Calculated properties

| Compound | Space group | Case | Method | Electronic density of states near the Fermi level (within about 0.4 eV) [states/eV per atom] |
|---|---|---|---|---|
| ordered HfTa₀.₅Nb₀.₅C₂ | I4/mmm, #139 | - | mBEEF | 0.266 |
| anticotunnite magnesium silicide | - | Ba-on-Mg substitution (BaMg) (12-fold site), site fraction 1/16 | optPBE-vdW | 0.273 |